First-principles data

Within PET-MAD-S 1.6 (machine-learned potential), a (110)-oriented surface of HgPb2O2Cl2 (C2/m, no. 12) (film 11.0 angstroms in thickness) is found to have a surface energy per unit area of 0.37 J m⁻².
A (110)-oriented surface of NiZrB4 (Cmmm, no. 65) (film 11.2 angstroms in thickness) was studied in AM05 (remark: doubtful: it includes the strain energy of another functional's geometry), where its surface energy per unit area equals 3.52 J m⁻².
A (100)-oriented surface of Pd2SrGe2 (I4/mmm, no. 139) (film 4.4 angstroms in thickness) was studied in r²SCAN, where its surface energy per unit area equals 0.96 J m⁻².
A (100)-oriented surface of AlGaHf (P4/nmm, no. 129) (film 9.6 angstroms in thickness) was studied in GGA-PBEsol, where its surface energy per unit area equals 1.82 J m⁻².
A (010)-oriented surface of AuAgK2S2 (C2/m, no. 12) (film 12.6 angstroms in thickness) was studied in DFT-LDA (remark: doubtful: it includes the strain energy of another functional's geometry), where its surface energy per unit area equals 0.27 J m⁻².
Within GGA-PBEsol, a (100)-oriented surface of SnCu3Pt4 (I4/mmm, no. 139) (film 4.0 angstroms in thickness) is found to have a surface energy per unit area of 1.88 J m⁻².
Within EAM (force field), a (100)-oriented surface of MoW5Ta (Fmm2, no. 42) (film 7.9 angstroms in thickness) is found to have a surface energy per unit area of 2.81 J m⁻².
Within HISS+SOC, a (11-20)-oriented surface of WN2 (P6_422, no. 181) (film 9.7 angstroms in thickness) (remark: doubtful: it includes the strain energy of another functional's geometry) is found to have a surface energy per unit area of 2.99 J m⁻².
Within DFT-LDA, a (100)-oriented surface of SnTe5 (P2/m, no. 10) (film 5.5 angstroms in thickness) (remark: doubtful: it includes the strain energy of another functional's geometry) is found to have a surface energy per unit area of 0.42 J m⁻².
Within GGA-PBEsol, the (11-20) surface of Cu4Al3 (R3m) (6.8 Å film) is found to have a surface energy per unit area of 1.35 J m⁻².
The (10-10) surface of Y4AuCu2Zn (R-3m) (5.7 Å film) was studied in GGA-PBEsol, where its surface energy per unit area equals 1.26 J m⁻².
Within GGA-PBEsol, a (010)-oriented surface of TaTiO4 (P2/c, no. 13) (film 5.6 angstroms in thickness) is found to have a surface energy per unit area of 0.98 J m⁻².
A (100)-oriented surface of Bi2SnBa2 (Cmc2_1, no. 36) (film 7.0 angstroms in thickness) was studied in HSE, where its surface energy per unit area equals 0.50 J m⁻².
A (110)-oriented surface of Sn4AgMg5 (P4/mmm, no. 123) (film 9.4 angstroms in thickness) was studied in PET-OMAD-S (machine-learned potential), where its surface energy per unit area equals 0.57 J m⁻².
A (110)-oriented surface of Cu2PdSc8 (C2/m, no. 12) (film 8.9 angstroms in thickness) was studied in GGA-PBEsol, where its surface energy per unit area equals 1.56 J m⁻².
Within r²SCAN, the (010) surface of Ga5AlP4As2 (Cm) (11.7 Å film) is found to have a surface energy per unit area of 0.79 J m⁻².
Within HSE, a (100)-oriented surface of GaCu2Pt5 (Pbam, no. 55) (film 10.7 angstroms in thickness) (remark: doubtful: it includes the strain energy of another functional's geometry) is found to have a surface energy per unit area of 1.91 J m⁻².
Within GGA-PBEsol, a (100)-oriented surface of Ni2SrP2 (I4/mmm, no. 139) (film 15.6 angstroms in thickness) is found to have a surface energy per unit area of 1.12 J m⁻².
Within HISS, a (110)-oriented surface of NiPt3W (C2/c, no. 15) (film 8.4 angstroms in thickness) (remark: doubtful: it includes the strain energy of another functional's geometry) is found to have a surface energy per unit area of 2.46 J m⁻².
A (0001)-oriented surface of eta-Ni3Ti (P6_3/mmc, no. 194) (film 14.4 angstroms in thickness) was studied in r²SCAN, where its surface energy per unit area equals 2.35 J m⁻².
The (001) surface of Sr3SiO (Pnma) (14.1 Å film) was studied in SevenNet-0 (machine-learned potential), where its surface energy per unit area equals 0.25 J m⁻².
A (110)-oriented surface of Cu9Ag (Pmmm, no. 47) (film 4.2 angstroms in thickness) was studied in HSE (remark: doubtful: it includes the strain energy of another functional's geometry), where its surface energy per unit area equals 1.18 J m⁻².
A (010)-oriented surface of AlGaPSb (Cm, no. 8) (film 6.1 angstroms in thickness) was studied in HSE, where its surface energy per unit area equals 0.60 J m⁻².
A (100)-oriented surface of Ga2Cu4Au5 (C2/m, no. 12) (film 8.5 angstroms in thickness) was studied in HSE (remark: doubtful: it includes the strain energy of another functional's geometry), where its surface energy per unit area equals 1.14 J m⁻².